formula  symmetry  system  theory  remark  ¹⁷⁷Hf principal hyperfine coupling constant (smallest in magnitude) [MHz]  ¹⁷⁷Hf HFC principal value A_ii (second largest in magnitude) [MHz]  ¹⁷⁷Hf principal hyperfine coupling constant (largest in magnitude) [MHz]
monoclinic hafnium dioxide  P21/c, #14  H_{i}-F_{O}, charge +1, spin 1/2, on the O site with 3 Hf at a mean 2.08 Å, about C1 symmetry, nucleus: Hf with 7 O at 2.05 to 2.27 Å, 5.66 Å from the atom with the most spin  DFT-HSE06  hardly checked against measurements for such a metal; this charge is never the stable one; the orbital term is left out, and may be large; the isotropic part lacks core polarization  15.4  16.4  16.8